Experimentally, ZnS (F-43m) has a shear modulus of 33 GPa (cubic, 293 K, polycrystal average from single-crystal data), a Young's modulus of 74.5 GPa (zinc blende), a Poisson's ratio of 0.32 (polycrystal, 298 K, multispectral grade, vapor deposited), a C11 of 107.9 GPa (cubic, single crystal, 298 K) and a C12 of 65.34 GPa (β, single crystal). We ran rev-vdW-DF2 on zinc-blende ZnS [F-43m] and found that its shear modulus (isotropic average) is 33.0 GPa, its polycrystalline elastic modulus E is 86.1 GPa, its Poisson's ratio of a randomly oriented polycrystal is 0.303, its C11 is 99.4 GPa, its C12 is 59.6 GPa and its C13 is 59.6 GPa.
Measurements on RbBiGeS4 (monoclinic) find a band gap of 2.23 eV. When RbBiGeS4 [P21/c] (on the r2SCAN+rVV10 structure) is calculated with HSE06 with spin-orbit coupling, the computed energy gap is 2.17 eV.
When L12 FeNi3 is calculated with rVV10, the enthalpy of formation is -0.08 eV per atom.
As measured, Be4B (P4/nmm) has a formation enthalpy of -18.8 kcal/mol (298 K). We ran PBE+D3 on tetragonal tetraberyllium boride (Be4B) [P4/nmm, tetragonal] and found that its enthalpy of formation is -0.01 eV per atom.